Compound  Case  Method  Remark  Valence band maximum relative to that of the wurtzite film, aligned at the anions [eV]  Conduction-band minimum (CBM) position vs. that of the WZ film, with energies lined up at the anions [eV]
(Zn, Hf) co-doped layered hexagonal AlN with 16.7% Zn and 16.7% Hf on the cation sites, layers held flat  film constrained in plane to the (0001) net of the wurtzite phase, equibiaxial strain +2%, alloy modeled by one Al$_{32}$Zn$_{8}$Hf$_{8}$N$_{48}$ SQS  HSE06 on r2SCAN+rVV10 geometries  not checked against measurements  0.76  -0.54